crystal; symmetry; case; functional; remark; result; expt.
cubic AlN; F-43m; -; GGA-PBE; -; lattice constant a 4.403 Å; a = 4.38 Å (zincblende, metastable polytype)
tetragonal NaO4Re; I41/a; N dopant on an O site (N(O)), 12.5% N-doped; GGA-PBEsol; -; "calculated widest gap near the Fermi level 2.068 eV; calculated gap between filled and empty levels 0.217 eV"; -
monoclinic Ge2N4Sn; P21/m; Si dopant on a Ge site (Si(Ge)) (site 2 of 2), site fraction 1/8; HSE06@PBE; -; "calculated widest gap near the Fermi level 2.690 eV; calculated gap between filled and empty levels 2.690 eV"; -
InAl4Sb5; Cm; S substituting for Sb (site 5 of 5), 1 in 15; r2SCAN+D3(BJ); doubtful; "net spin moment of the cell 0.122 μB; largest spin moment on one atom 0.027 μB"; -
Si3C; P3m1; (11-20) surface, 6.8 Å film; GGA-PBE; -; ionization energy 4.69 eV; -
monoclinic Co2GeSi(100) slab; P21; d_slab = 4.5 Å; GGA-PBE; -; work function 4.52 eV; -
orthorhombic O9Pb3Ti2Zr; Pmm2; Sb dopant on a Pb site (Sb(Pb)) (site 2 of 2), site fraction 1/6; GGA-PBEsol; doubtful; substitution energy 1.34 eV; -
monoclinic GaLuO3(001) slab; C2/m; d_slab = 11.9 Å; PBE+D3(BJ); -; ionization energy 6.47 eV; -
orthorhombic C2Hf4N; F222; -; LDA; doubtful: it includes the strain energy of another functional's geometry; energy of mixing from Hf4N3 and Hf4C3 in the I4/mmm structure -21.09 meV/atom; -
trigonal PtSe8Sn3; P-3m1; neutral vacancy on the Se sublattice (V(Se)) (site 3 of 4), 36-atom host supercell; r2SCAN+rVV10; -; calculated gap between filled and empty levels 0.000 eV; -
BaMn2P2; -; (101) film, about 11 Å thick, with Sb for the outermost P; GGA-PBEsol; -; "mean distance to the nearest neighbour 2.464 Å; height between the outermost atoms 10.65 Å; distance from a replaced site to the nearest atom of the rest of the film 2.505 Å"; -
Zr3Te2S; R32; neutral Zr interstitial, 24-atom cell, from the pure elements; r2SCAN+rVV10; doubtful: the reference from which the result counts may be unsound; formation energy 4.43 eV; -